Calculated properties

substitutional La on the W site in freestanding 2H-WSe2 monolayer by rev-vdW-DF2 (remark: a further charge may be stable) -> equilibrium charge state at midgap -1 e